First-principles data

crystal & symmetry & functional & result \\
\hline
Cu6 Sn1 Y12 & #204 & DFT-r2SCAN & N_4d(EF) of Y in states/(eV·Y atom) 0.90; N_3d(EF) of Cu in states/(eV·Cu atom) 0.10; N_5s(EF) of Sn in states/(eV·Sn atom) 0.013; N_5p(EF) of Sn in states/(eV·Sn atom) 0.19 \\
NiRhPdGa & F-43m & DFT-r2SCAN & N_3d(EF) of Ni in states/(eV·Ni atom) 2.18; N_4d(EF) of Rh in states/(eV·Rh atom) 0.98; N_4d(EF) of Pd in states/(eV·Pd atom) 0.39; N_4s(EF) of Ga in states/(eV·Ga atom) 0.022; N_4p(EF) of Ga in states/(eV·Ga atom) 0.19 \\